DFT results

crystal, symmetry, case, theory, remark, result
AgInSe2 (AISe), "P4_2/m, no. 84", +1% uniaxial strain along [100], DFT (PBEsol), -, strain energy Es 0.065 meV atom⁻¹; uniaxial stress σ (positive in tension) 0.083 GPa
BeZn2SeTe2, "P3m1, no. 156", -, DFT (PBEsol), doubtful, static dielectric constant 10.4
Ta2Ir5RuGe4, "I4/mmm, no. 139", +0.8% biaxial strain in the (001) plane, hybrid DFT (HSE06), -, calculated electronic band gap 0.00 eV
Ag5BiO5, "C2/m, no. 12", -, DFT (PBEsol), -, mean atomic volume 14.2 Å^3/atom